HSE12s predicts that a Bi_Se center (3-fold site) in a sheet of SbSe2 (1 out of 48) has a total magnetic moment per cell of 1 Bohr magnetons and a max. atomic spin moment ms of 0.251 Bohr magnetons. AM05 gives a Si_Sb center in Al5NAs3Sb in #1 (1 out of 4) (remark: doubtful) a total magnetic moment per cell of 0.298 Bohr magnetons and a max. atomic spin moment ms of 0.028 Bohr magnetons. optPBE-vdW predicts that a Cl_S center in strontium disulfide in #15 (1 out of 16) (remark: doubtful) has a total magnetic moment per cell of 0.333 Bohr magnetons and a max. atomic spin moment ms of 0.088 Bohr magnetons. DFT-r2SCAN gives F substituting for O (next to 6 Ba) in Ba3NiO4 in R-3c (1 in 16) a total magnetic moment per cell of 7 Bohr magnetons and a max. atomic spin moment ms of 1.361 Bohr magnetons. DFT-r2SCAN predicts that a Te_Cr^× center in CrCsTe2 in #160 (simulation box of 28 atoms) has a total magnetic moment per cell of 19 Bohr magnetons and a max. atomic spin moment ms of 3.433 Bohr magnetons. DFT-r2SCAN gives a N_O center (3-fold site) in PdTeO3 in #11 (1 out of 18) a total magnetic moment per cell of 1 Bohr magnetons and a max. atomic spin moment ms of 0.445 Bohr magnetons. OFR2 predicts that a neutral In interstitial in Ir3In7 in Im-3m (40-atom cell) (remark: doubtful) has a total magnetic moment per cell of 0.499 Bohr magnetons and a max. atomic spin moment ms of 0.058 Bohr magnetons. mBEEF gives a neutral Ta-on-Mo antisite (next to 6 Se) in Ta2Mo2Se5Te3 in P3m1 (36-atom cell) (remark: doubtful) a total magnetic moment per cell of 5.202 Bohr magnetons. r²SCAN+rVV10 predicts that a Te_V center in indium orthovanadate-V (1 out of 4) has a total magnetic moment per cell of 1 Bohr magnetons and a max. atomic spin moment ms of 0.314 Bohr magnetons. DFT-HSE06 predicts that a Mo_Re center in ReNaF6 in #225 (1 out of 4) has a total magnetic moment per cell of 7 Bohr magnetons and a max. atomic spin moment ms of 1.719 Bohr magnetons. DFT-PBEsol gives Pt substituting for Si (site 4 of 5) in 15R-SiC in R3m (1 in 35) (remark: doubtful: the moment doesn't fit the electron count, so bands are partly filled on this k-mesh) a total magnetic moment per cell of 1.556 Bohr magnetons and a max. atomic spin moment ms of 0.301 Bohr magnetons. DFT (LDA) gives a Ge_Bi center (site 2 of 2) in barium bismuth oxide in #146 (1 out of 8) a total magnetic moment per cell of 0.999 Bohr magnetons and a max. atomic spin moment ms of 0.156 Bohr magnetons.